Formula & Space group & Case & Functional & Remark & Density of states within about 0.2 eV of the Fermi energy [states/eV per atom] \\
\hline
cubic ordered Ba$_{0.5}$Sr$_{0.25}$Ca$_{0.25}$ & #216 & (110) facet, film 13.3 angstroms in thickness & r²SCAN+SOC & doubtful & 1.435 \\